Calculated properties

Zr3Se [P42/n], (110) surface, ending in Zr over Zr and ZrSe | DFT (r2SCAN) | surface energy 1.43 J/m²
Zr5Al3 [I4/mcm], (100) surface, ending in Zr over Al | DFT (r2SCAN) | surface energy 1.93 J/m²
SrCuScTe2S [Cmcm, no. 63], (1 3 0) surface plane, top layer Cu, then SrS | DFT (r2SCAN) | surface energy 0.36 J/m²
La6TaO12 [R-3, no. 148], (10-11) surface plane, top layer O, then O and La | DFT (r2SCAN) | surface energy 0.91 J/m²
MgTiN2 [I41/amd], (100) surface, ending in MgTiN2 over MgTiN2 | DFT (r2SCAN) | surface energy 1.10 J/m²
Sn2SiS4 [P21/c, no. 14], (0 1 0) surface plane, top layer S, then S and S | r²SCAN+rVV10 | surface energy 0.23 J/m²
zinkosite (anhydrous zinc sulfate), (0 1 1) surface plane, top layer half a plane of ZnO2, then O | DFT (r2SCAN) | surface energy 0.45 J/m²
H-lanthanum orthoborate [P21/m, no. 11], (0 0 1) surface plane, top layer 2 O, then La | DFT (r2SCAN) | surface energy 0.67 J/m²
Mg3WO6 [R-3, no. 148], (01-12) surface plane, top layer MgO2, then Mg | DFT (r2SCAN) | surface energy 1.17 J/m²
Mg3TeSe2 [Cc, no. 9], (0 1 0) surface plane, top layer MgTeSe, then Mg | r²SCAN+rVV10 | surface energy 0.54 J/m²
Ti3Mn2In [P4/mmm], (100) surface, ending in half a plane of Ti over Mn2In | DFT (r2SCAN) | surface energy 2.24 J/m²
Na2MnP2O7 [P-1], (01-1) surface, ending in NaO over O | r²SCAN+U | surface energy 0.41 J/m²
Ca2Pt2ZnAl [Ibam, no. 72], (0 1 1) surface plane, top layer Pt, then Ca | DFT (r2SCAN) | surface energy 0.99 J/m²
BaNd2PtO5 [P4/mbm, no. 127], (1 0 0) surface plane, top layer Nd, then 2 O | DFT (r2SCAN) | surface energy 1.49 J/m²
trihafnium tetranitride [C2/m, no. 12], (1 0 0) surface plane, top layer half a plane of Hf, then N | DFT (r2SCAN) | surface energy 1.92 J/m²
Sr2MgWO6 [I4/m], (001) surface, ending in half a plane of Sr2O2 over MgWO4 | DFT (r2SCAN) | surface energy 1.45 J/m²
Cs2Ni(NO3)4 [P-1], (001) surface, ending in CsO over O | r²SCAN+U | surface energy 0.14 J/m²
Ti6CO3N2 [C2/m, no. 12], (1 0 0) surface plane, top layer Ti, then TiON | DFT (r2SCAN) | surface energy 1.50 J/m²
Zr5Sn3 [P63/mcm, no. 193], (10-11) surface plane, top layer half a plane of Zr, then Sn | DFT (r2SCAN) | surface energy 1.73 J/m²
BaScPd2Ga2 [P-3m1], (10-11) surface, ending in half a plane of Sc over Pd | DFT (r2SCAN) | surface energy 1.02 J/m²
Heusler Ni2NbSn, (1 0 0) surface plane, top layer half a plane of NbSn, then 2 Ni | DFT (r2SCAN) | surface energy 1.85 J/m²
Ca2ScTaO6 [P21/m, no. 11], (1 0 -1) surface plane, top layer CaO2, then Ca | DFT (r2SCAN) | surface energy 1.15 J/m²
MnNb3S6 [P6322], (10-10) surface, ending in half a plane of Nb2S4 over MnNb2S4 | DFT (r2SCAN) | surface energy 1.39 J/m²
EuCuIn4 [Cmcm, no. 63], (0 0 1) surface plane, top layer half a plane of EuCuIn, then In | DFT (r2SCAN) | surface energy 0.85 J/m²